| Compound | Symmetry | Method | Remark | Formation energy from the elements [eV atom⁻¹] | expt. |
|---|---|---|---|---|---|
| HfC | P63/mmc | PET-OMAD-S (machine-learned potential) | - | -0.67 | HfC (Fm-3m): formation enthalpy = -226 kJ/mol (298 K) |
| orthorhombic BaZrGe2Si2 | Imm2, orthorhombic | PBE | - | -0.31 | - |
| monoclinic ZnPbO3 | C2/m, monoclinic | PBE | doubtful: it includes the strain energy of another functional's geometry | -1.01 | - |
| tetragonal ordered Cd0.5Zn0.5S | P-4m2, tetragonal | BLYP | - | -0.83 | - |